DFT results

According to r²SCAN + Boltzmann transport with a constant relaxation time, LaMg$_2$Pd (space group Cmcm, no. 63) (r2SCAN-relaxed structure, a < c < b) (remark: this method missed its lab check on Hall coefficients for a constant mean free path; the mean Hall coefficient's sign depends on the scattering that is assumed; so anisotropic that a polycrystal's value can lie far from the mean) has an ordinary R$_H$ (B ∥ a, B → 0, 295 K) of 4.72 ×10⁻¹⁰ m³/C, an ordinary R$_H$ (B ∥ b, B → 0, 295 K) of -3.91 ×10⁻¹⁰ m³/C, a normal Hall coefficient at 295 K in a weak magnetic field parallel to c (negative for n-type conduction) of -8.66 ×10⁻¹⁰ m³/C and a low-field ordinary Hall constant at 295 K, averaged over field directions (positive if hole-like) of -2.61 ×10⁻¹⁰ m³/C.
According to PBEsol + Boltzmann transport with a constant mean free path, Hf$_2$Be$_{17}$ (space group R-3m, no. 166) (cell and coordinates from the r²SCAN meta-GGA) (remark: the same calculation in r2SCAN missed its lab check) has an ordinary R$_H$ (B ∥ a, B → 0, 295 K) of 2.52 ×10⁻¹⁰ m³/C, a normal Hall coefficient at 295 K in a weak magnetic field parallel to c (negative for n-type conduction) of 1.80 ×10⁻¹⁰ m³/C and a low-field ordinary Hall constant at 295 K, averaged over field directions (positive if hole-like) of 2.28 ×10⁻¹⁰ m³/C.
According to r²SCAN + Boltzmann transport with a constant relaxation time, α-Nb$_2$C (space group Pnma, no. 62) (relaxed using the r2SCAN functional, b the shortest axis and a the longest) (remark: this method missed its lab check on Hall coefficients for a constant mean free path) has an ordinary R$_H$ (B ∥ a, B → 0, 295 K) of -11.6 ×10⁻¹⁰ m³/C, an ordinary R$_H$ (B ∥ b, B → 0, 295 K) of -50.1 ×10⁻¹⁰ m³/C, a normal Hall coefficient at 295 K in a weak magnetic field parallel to c (negative for n-type conduction) of -19.3 ×10⁻¹⁰ m³/C and a low-field ordinary Hall constant at 295 K, averaged over field directions (positive if hole-like) of -27.0 ×10⁻¹⁰ m³/C.
According to PBEsol + Boltzmann transport with electron-phonon scattering, SrHg (space group Pm-3m, no. 221) (remark: the same calculation in r2SCAN missed its lab check on Hall coefficients for a constant mean free path) has a 295 K ordinary Hall coeff. (low field, − for electrons, + for holes) of 0.303 ×10⁻¹⁰ m³/C and a μ$_{Hall}$ (T = 295 K, e-ph scattering only) of 1.7 cm2/V·s.
At the r²SCAN + Boltzmann transport with a constant mean free path level, CaRhIn (space group Pnma, no. 62) (r²SCAN geometry, b < a < c setting) (remark: this method missed its lab check; a component's sign depends on the scattering that is assumed) shows an ordinary R$_H$ (B ∥ a, B → 0, 295 K) of -1.56 ×10⁻¹⁰ m³/C, an ordinary R$_H$ (B ∥ b, B → 0, 295 K) of -6.85 ×10⁻¹⁰ m³/C, a normal Hall coefficient at 295 K in a weak magnetic field parallel to c (negative for n-type conduction) of -1.16 ×10⁻¹⁰ m³/C and a low-field ordinary Hall constant at 295 K, averaged over field directions (positive if hole-like) of -3.19 ×10⁻¹⁰ m³/C.
At the r²SCAN + Boltzmann transport with a constant relaxation time level, Ni$_3$S$_2$ (space group R32, no. 155) (cell and coordinates from the r²SCAN meta-GGA) (remark: this method missed its lab check on Hall coefficients for a constant mean free path) shows an ordinary R$_H$ (B ∥ a, B → 0, 295 K) of -0.824 ×10⁻¹⁰ m³/C, a normal Hall coefficient at 295 K in a weak magnetic field parallel to c (negative for n-type conduction) of -1.39 ×10⁻¹⁰ m³/C and a low-field ordinary Hall constant at 295 K, averaged over field directions (positive if hole-like) of -1.01 ×10⁻¹⁰ m³/C.
According to r²SCAN + Boltzmann transport with a constant mean free path, SrAlSi (space group P-6m2, no. 187) (cell and coordinates from the r²SCAN meta-GGA) (remark: this method missed its lab check; the mean Hall coefficient's sign depends on the scattering that is assumed) has an ordinary R$_H$ (B ∥ a, B → 0, 295 K) of 0.511 ×10⁻¹⁰ m³/C, a normal Hall coefficient at 295 K in a weak magnetic field parallel to c (negative for n-type conduction) of -2.67 ×10⁻¹⁰ m³/C and a low-field ordinary Hall constant at 295 K, averaged over field directions (positive if hole-like) of -0.551 ×10⁻¹⁰ m³/C.
According to r²SCAN with spin–orbit coupling + Boltzmann transport with a constant mean free path, W$_2$NiP$_3$ (space group C2/m, no. 12) (relaxed using the r2SCAN functional, b the shortest axis and a the longest) (remark: the same calculation in r2SCAN missed its lab check) has a low-field ordinary Hall constant at 295 K, averaged over field directions (positive if hole-like) of 0.811 ×10⁻¹⁰ m³/C.
At the HSE06 + Boltzmann transport with a constant mean free path level, EuGe2-type BaSi$_2$ (cell and coordinates from the r²SCAN meta-GGA) (remark: the same calculation in r2SCAN missed its lab check) shows an ordinary R$_H$ (B ∥ a, B → 0, 295 K) of -1.27 ×10⁻¹⁰ m³/C, a normal Hall coefficient at 295 K in a weak magnetic field parallel to c (negative for n-type conduction) of -5.26 ×10⁻¹⁰ m³/C and a low-field ordinary Hall constant at 295 K, averaged over field directions (positive if hole-like) of -2.60 ×10⁻¹⁰ m³/C.
At the LAK + Boltzmann transport with a constant mean free path level, SrCu2Sb2 (space group P4/nmm) (r2SCAN structure) (remark: the same calculation in r2SCAN missed its lab check; so anisotropic that a polycrystal's value can lie far from the mean) shows an ordinary R$_H$ (B ∥ a, B → 0, 295 K) of 7.15 ×10⁻¹⁰ m³/C, a normal Hall coefficient at 295 K in a weak magnetic field parallel to c (negative for n-type conduction) of 2.52 ×10⁻¹⁰ m³/C and a low-field ordinary Hall constant at 295 K, averaged over field directions (positive if hole-like) of 5.61 ×10⁻¹⁰ m³/C.
According to PBEsol + Boltzmann transport with a constant mean free path, BaPb3-type YAl$_3$ (cell and coordinates from the r²SCAN meta-GGA) (remark: the same calculation in r2SCAN missed its lab check; the mean Hall coefficient's sign depends on the scattering that is assumed) has an ordinary R$_H$ (B ∥ a, B → 0, 295 K) of 3.52 ×10⁻¹⁰ m³/C, a normal Hall coefficient at 295 K in a weak magnetic field parallel to c (negative for n-type conduction) of -6.00 ×10⁻¹⁰ m³/C and a low-field ordinary Hall constant at 295 K, averaged over field directions (positive if hole-like) of 0.346 ×10⁻¹⁰ m³/C.
At the r²SCAN with spin–orbit coupling + Boltzmann transport with a constant mean free path level, YRuGa$_3$ (space group Pm-3m, no. 221) (cell and coordinates from the r²SCAN meta-GGA) (remark: the same calculation in r2SCAN missed its lab check; the mean Hall coefficient's sign depends on the scattering that is assumed) shows a 295 K ordinary Hall coeff. (low field, − for electrons, + for holes) of 2.29 ×10⁻¹⁰ m³/C.
According to PBEsol + Boltzmann transport with a constant mean free path, Pt2Sn3 (space group P63/mmc) (r2SCAN structure) (remark: the same calculation in r2SCAN missed its lab check; so anisotropic that a polycrystal's value can lie far from the mean) has an ordinary R$_H$ (B ∥ a, B → 0, 295 K) of -0.140 ×10⁻¹⁰ m³/C, a normal Hall coefficient at 295 K in a weak magnetic field parallel to c (negative for n-type conduction) of -0.206 ×10⁻¹⁰ m³/C and a low-field ordinary Hall constant at 295 K, averaged over field directions (positive if hole-like) of -0.162 ×10⁻¹⁰ m³/C.
At the r²SCAN + Boltzmann transport with electron-phonon scattering level, ZrIr (space group Cmcm, no. 63) (axes a < c < b) (remark: this method missed its lab check on Hall coefficients for a constant mean free path; so anisotropic that a polycrystal's value can lie far from the mean) shows an ordinary R$_H$ (B ∥ a, B → 0, 295 K) of 14.5 ×10⁻¹⁰ m³/C, an ordinary R$_H$ (B ∥ b, B → 0, 295 K) of -1.51 ×10⁻¹⁰ m³/C, a normal Hall coefficient at 295 K in a weak magnetic field parallel to c (negative for n-type conduction) of 2.90 ×10⁻¹⁰ m³/C, a low-field ordinary Hall constant at 295 K, averaged over field directions (positive if hole-like) of 5.30 ×10⁻¹⁰ m³/C and a phonon-limited μ$_H$ at 295 K (from directional averages) of 40 cm2/V·s.
At the HSE06 + Boltzmann transport with a constant relaxation time level, LuHCl (space group R-3m, no. 166) (cell and coordinates from the r²SCAN meta-GGA) (remark: the same calculation in r2SCAN missed its lab check on Hall coefficients for a constant mean free path; without dispersion, so weakly bound layers or chains may lie too far apart; a component's sign depends on the scattering that is assumed; so anisotropic that a polycrystal's value can lie far from the mean) shows an ordinary R$_H$ (B ∥ a, B → 0, 295 K) of -42.8 ×10⁻¹⁰ m³/C, a normal Hall coefficient at 295 K in a weak magnetic field parallel to c (negative for n-type conduction) of 70.6 ×10⁻¹⁰ m³/C and a low-field ordinary Hall constant at 295 K, averaged over field directions (positive if hole-like) of -5.03 ×10⁻¹⁰ m³/C.
At the r²SCAN + Boltzmann transport with a constant relaxation time level, InNbS$_2$ (space group P-6m2, no. 187) (cell and coordinates from the r²SCAN meta-GGA) (remark: this method missed its lab check on Hall coefficients for a constant mean free path) shows an ordinary R$_H$ (B ∥ a, B → 0, 295 K) of 1.79 ×10⁻¹⁰ m³/C, a normal Hall coefficient at 295 K in a weak magnetic field parallel to c (negative for n-type conduction) of 0.431 ×10⁻¹⁰ m³/C and a low-field ordinary Hall constant at 295 K, averaged over field directions (positive if hole-like) of 1.34 ×10⁻¹⁰ m³/C.